Calculated properties

the gas-phase dissociative electron attachment e⁻ + IrH(PF3) → IrH⁻ + PF3 by PBE0-D3(BJ)//ωB97X-D3(BJ) (remark: not checked against measurements; includes a large, rough spin-orbit shift) => thermodynamic threshold energy at 0 K 1.11 eV
an O vacancy near the interface of amorphous Al2O3 on amorphous InGaZn4O7, 0.2 Å into the amorphous InGaZn4O7 from interface 2, total charge +1, reaction: H in the O vacancy → the vacancy + H on a nearby anion by r2SCAN + harmonic transition-state theory (remark: one path at one site in one model; may include a change elsewhere in the stack; only H's modes are counted; no tunnelling; not checked against measurements) => H/D KIE for the forward step at 125 °C 1.8, H/D KIE for the forward step at 400 °C 1.6
cubic CdS (space group F-43m, no. 216), phosphorus interstitial defect (P(i)) by HSE06 (remark: a lower state may be missing; a charge may not be stable; this method missed its lab check) => (+3/+2) level relative to the valence band maximum 0.81 eV, (+3/+2) level's depth below the conduction band minimum 1.29 eV, (+2/+1) level relative to the valence band maximum 0.91 eV, (+2/+1) level's depth below the conduction band minimum 1.20 eV
bare W(110), reaction [C6H5N]H* + HfCp2Me2 → [C6H5N]Hf(C5H5)2Me* + CH4 (HfCp2Me2 = bis(cyclopentadienyl)dimethylhafnium) at a full inhibitor layer of aniline (bound by aniline → C6H6N* + ½ H2; 2.0 per nm²), 1.48 nm² cell, gas at 10 Pa by transition-state theory on optB88-vdW//r2SCAN+rVV10 (remark: not checked against measurements; with estimated vibrations) => activation energy of the reaction from the adsorbed state, from the local Arrhenius slope at 250 °C 0.64 eV, log10 of the surface reaction rate constant relative to the adsorbed state, k in s⁻¹, T = 250 °C 3.8, log10 kr (reverse reaction, kr in s⁻¹) at 250 °C -6.8, log10[k_des(product) (s⁻¹)] at 250 °C 11.7, log10 of the reaction probability at 250 °C -5.2
amorphous SiO2 after drying, with 1.4 free OH/nm² and exposed, strained Si centers, C atom (in C2H5O; bonded to 3 H and C) of reacted Si(OEt)4 (split into C6H15O3Si (on O) and C2H5O (on Si)), 0.69 nm⁻² coverage by PBEsol ΔSCF on r2SCAN+rVV10 geometries (remark: not checked against measurements; one small patch, and a learned potential made the glass; the surface is metastable, as it has a lower form; other products may be lower) => core-level C 1s binding-energy shift (relative to C bonded to 3 H and C in gaseous Si(OEt)4) 0.14 eV
InGaZnO4 (amorphous, quench rate = 3 K/ps), 14 O atoms (those within 4 Å of the defect) at an O vacancy holding one H (charge +1; as H on metal; the missing O was bonded to 3 Ga; nearest metals Ga at 1.6 Å, Ga at 2.1 Å, Ga at 2.7 Å, Ga at 2.8 Å and In at 3.3 Å) by r²SCAN (remark: not checked against measurements; a learned potential made the glass; includes a lasting rearrangement of the glass; without the cell's charged background, about 0.2 eV higher per unit of positive charge) => average initial-state O 1s core-level binding energy shift relative to the same atoms in the defect-free structure -0.07 eV
fluorine loss from adsorbed SiHF3 (SiHF3* → SiHF2* + F*) on the Si/Ti-terminated C54-TiSi2(131) slab with bulk axes a < b < c by RPBE//rev-vdW-DF2 (remark: the barrier may be too low, as DFT didn't follow the whole path) => ETS − EIS, with the adsorbed reactant as initial state 0.05 eV, apparent activation energy relative to the gas-phase reactant -0.42 eV
Zr3O (space group R-3c) by rev-vdW-DF2 (remark: not checked against measurements) => ΔGf(200 °C) from Zr(s) and O2(g, 1 bar), harmonic approximation -1.352 eV atom⁻¹, ΔGf(300 °C) from Zr(s) and O2(g, 1 bar), harmonic approximation -1.324 eV atom⁻¹, ΔGf(400 °C) from Zr(s) and O2(g, 1 bar), harmonic approximation -1.296 eV atom⁻¹
clean Ge(001)-2×1, strained by −1.5% in its plane, reaction Si2H6(g) → SiH3* + SiH3* (dissociative adsorption; the two halves go to the two atoms of one dimer) at whichever two nearby dimer atoms give the lowest path (bare Ge and bare Ge), 2.48 nm² cell by RPBE//r2SCAN+rVV10 (remark: r2SCAN+rVV10 missed its lab check on barriers) => energy barrier measured from the adsorbed state 0.74 eV, ETS relative to separated reactants 1.17 eV, activation energy for the back reaction 2.18 eV, maximum uphill energy along the reaction pathway, from any state to any later one 1.17 eV
gas-phase ion-pair formation e⁻ + AsMe2(SMe) → AsMe(SMe)⁺ + CH3⁻ + e⁻ by B2GP-PLYP-D3(BJ)//ωB97X-D3(BJ) (remark: not checked against measurements) => thermodynamic threshold energy at 0 K 9.63 eV
cubic AlP, nitrogen replacing phosphorus (NP), charge q = 0, n_def = 1×10²⁰ cm⁻³ by PBEsol (partly with r2SCAN force constants) + T-matrix and Boltzmann transport (remark: the same calculation in r2SCAN missed its lab check) => phonon thermal conductivity at room temperature with mean free paths limited to 20 nm by boundary scattering 9.67 W/(m·K), phonon thermal conductivity at room temperature with mean free paths limited to 100 nm by boundary scattering 20.4 W/(m·K), phonon thermal conductivity at room temperature with mean free paths limited to 1000 nm by boundary scattering 39.9 W/(m·K)
bare Ru(0001), reaction Ru(chd)(CO)3 → C9H7O3Ru* + H* (by C-H scission; Ru(chd)(CO)3 = tricarbonyl(1,3-cyclohexadiene)ruthenium) at a full inhibitor layer of butylphosphonic acid (bound by BuPO3H2 → PC4H10O3* + ½ H2; 5.7 per nm²), less one molecule per cell,, 1.57 nm² cell by r2SCAN+rVV10 (remark: the reference layer relaxed to a lower form) => C–H distance between the reacting atoms in the transition state 1.71 angstrom, H–Ru distance between the reacting atoms in the transition state 2.06 angstrom, C–Ru distance between the reacting atoms in the transition state 2.49 angstrom